compound & symmetry & theory & result & measured \\
\hline
MnSb$_{2}$Se$_{4}$ & C2/m, #12 & r2SCAN+rVV10 and PBEsol+U & electronic permittivity 14.3; refractive index 3.78; birefringence 0.661; reflectance below the gap 0.339; electronic polarisability 35.6 Å³ per formula unit; highest polar longitudinal frequency 228 cm-1 & - \\
hexagonal delafossite CuYO$_{2}$ & - & HSE06 hybrid DFT & electronic permittivity 4.08; refractive index 2.02; birefringence 0.136; reflectance below the gap 0.114; electronic polarisability 7.41 Å³ per formula unit & - \\
InPSe2S2 & C2, #5 & r2SCAN and r2SCAN+rVV10 & electronic permittivity 5.95; ionic permittivity 3.35; refractive index 2.44; birefringence 0.073; reflectance below the gap 0.175; electronic polarisability 23.1 Å³ per formula unit & - \\
IrCs$_{2}$OCl$_{5}$ & Cmcm, #63 & HSE06 hybrid DFT & electronic permittivity 3.16; refractive index 1.78; birefringence 0.047; reflectance below the gap 0.078; electronic polarisability 24.6 Å³ per formula unit & - \\
ThCrS$_{3}$ & Pnma, #62 & r2SCAN and HSE06 & electronic permittivity 7.96; ionic permittivity 12.9; refractive index 2.82; birefringence 0.165; reflectance below the gap 0.227; electronic polarisability 17.4 Å³ per formula unit & - \\
PtBa$_{4}$O$_{6}$ & R$\bar{3}$c, #167 & r2SCAN meta-GGA & electronic permittivity 4.55; ionic permittivity 13.2; refractive index 2.13; birefringence 0.052; reflectance below the gap 0.131; electronic polarisability 24.9 Å³ per formula unit & - \\
BaCuS$_{2}$O$_{8}$ & P$\bar{1}$, #2 & r2SCAN and HSE06 & electronic permittivity 2.83; ionic permittivity 5.00; refractive index 1.68; birefringence 0.087; reflectance below the gap 0.065; electronic polarisability 13.8 Å³ per formula unit & - \\
Si2ON2 & Cmc21 & r2SCAN meta-GGA & electronic permittivity 3.19; ionic permittivity 2.74; refractive index 1.79; birefringence 0.104; reflectance below the gap 0.080; electronic polarisability 5.98 Å³ per formula unit & refractive index 1.855 (sinoite, at 589 nm, greatest principal value) \\
Sn$_{5}$SrBa$_{4}$O$_{15}$ & P4/mmm, #123 & HSE06 hybrid DFT & electronic permittivity 4.03; refractive index 2.01; birefringence 0.000; reflectance below the gap 0.112; electronic polarisability 41.9 Å³ per formula unit & - \\
TiTaSbO6 & P-1 & r2SCAN meta-GGA & electronic permittivity 5.65; ionic permittivity 36.1; refractive index 2.38; birefringence 0.140; reflectance below the gap 0.166; electronic polarisability 16.0 Å³ per formula unit & - \\
LuCsS$_{2}$ & R$\bar{3}$m, #166 & HSE06 hybrid DFT & electronic permittivity 4.59; refractive index 2.14; birefringence 0.099; reflectance below the gap 0.132; electronic polarisability 14.2 Å³ per formula unit & - \\
KLaSiC$_{4}$N$_{8}$ & P2$_{1}$2$_{1}$2, #18 & HSE06 hybrid DFT & electronic permittivity 2.95; refractive index 1.72; birefringence 0.329; reflectance below the gap 0.070; electronic polarisability 23.4 Å³ per formula unit & - \\